CaTi4(AsO4)6 (space group R-3) was studied in r²SCAN, where its shear modulus equals 44.6 GPa, its modulus of elasticity equals 108 GPa, its Poisson's ratio equals 0.20, its mass per unit volume equals 3.64 g/cc, its B equals 57.9 GPa and its universal elastic anisotropy index equals 0.37.
Within r²SCAN, YMnIr (space group Imma) is found to have a shear modulus of 57.2 GPa, a modulus of elasticity of 149 GPa, a Poisson's ratio of 0.31, a mass per unit volume of 10.4 g/cc, a B of 127 GPa and a universal elastic anisotropy index of 0.60.
Within r2SCAN+U, CoMnCr2O6 (space group R3) is found to have a shear modulus of 109 GPa, a modulus of elasticity of 281 GPa, a Poisson's ratio of 0.29, a mass per unit volume of 5.36 g/cc, a B of 219 GPa and a universal elastic anisotropy index of 0.03.
Within r²SCAN, Co6Ga5Al (space group Cmmm) is found to have a shear modulus of 95.5 GPa, a modulus of elasticity of 244 GPa, a Poisson's ratio of 0.28, a mass per unit volume of 8.71 g/cc, a B of 183 GPa and a universal elastic anisotropy index of 0.85.
Within r²SCAN, Ca3Ag5 (space group P-62m) is found to have a shear modulus of 19.7 GPa, a modulus of elasticity of 52.3 GPa, a Poisson's ratio of 0.32, a mass per unit volume of 5.73 g/cc, a B of 48.5 GPa and a universal elastic anisotropy index of 0.35.
HfTiNbPt (space group P4mm) was studied in r²SCAN, where its shear modulus equals 55.7 GPa, its modulus of elasticity equals 150 GPa, its Poisson's ratio equals 0.35, its mass per unit volume equals 12.1 g/cc, its B equals 166 GPa and its universal elastic anisotropy index equals 0.94.
Within r²SCAN, rock-salt NaF is found to have a shear modulus of 35.5 GPa, a modulus of elasticity of 87.5 GPa, a Poisson's ratio of 0.23, a mass per unit volume of 2.88 g/cc, a B of 54.5 GPa and a universal elastic anisotropy index of 0.32. Experiment gives it a shear modulus of 31.4 GPa, a Young's modulus of 76 GPa, a Poisson's ratio of 0.24 (cubic, 293 K, polycrystal average from single-crystal data), a density of 2.79 g/cm³ (villiaumite, cubic) and a bulk modulus of 48.3 GPa (adiabatic).
BaYZn2Ge2 (space group P63/mmc) was studied in r²SCAN, where its shear modulus equals 45.3 GPa, its modulus of elasticity equals 110 GPa, its Poisson's ratio equals 0.21, its mass per unit volume equals 5.88 g/cc, its B equals 61.2 GPa and its universal elastic anisotropy index equals 0.18.
Ca4GaSn3 (space group Pmm2) was studied in r²SCAN, where its shear modulus equals 29.0 GPa, its modulus of elasticity equals 70.7 GPa, its Poisson's ratio equals 0.22, its mass per unit volume equals 4.14 g/cc, its B equals 42.0 GPa and its universal elastic anisotropy index equals 0.24.
SrZn(SeO3)2 (space group P21/c) was studied in r²SCAN, where its shear modulus equals 18.5 GPa, its modulus of elasticity equals 46.6 GPa, its Poisson's ratio equals 0.26, its mass per unit volume equals 4.30 g/cc, its B equals 29.7 GPa and its universal elastic anisotropy index equals 0.96. In experiments on SrZn(SeO3)2 (phase not stated), the density is 4.35 g/cm³ (monoclinic, calculated from X-ray cell).
Within r²SCAN, Sr3Ag3In8 (space group Immm) is found to have a shear modulus of 30.4 GPa, a modulus of elasticity of 75.5 GPa, a Poisson's ratio of 0.24, a mass per unit volume of 6.91 g/cc, a B of 48.6 GPa and a universal elastic anisotropy index of 0.34.
Within r²SCAN, MgRu2Zn (space group P4mm) is found to have a shear modulus of 80.6 GPa, a modulus of elasticity of 201 GPa, a Poisson's ratio of 0.25, a mass per unit volume of 8.36 g/cc, a B of 127 GPa and a universal elastic anisotropy index of 3.3.